Calculated properties

## Lu3Zn2P3S2 [R-3m]
HSE06 results
calculated direct gap Eg^dir: 2.16 eV